Calculated properties

We ran DFT-LDA on ordered Mg0.5Cd0.5Be2Te3 [#143] (remark: doubtful: it includes the strain energy of another functional's geometry) and found that its energy of mixing ΔE_mix (reference states: Be5CdTe6 and Mg5CdTe6, both in space group P31m) is 41.53 meV per atom.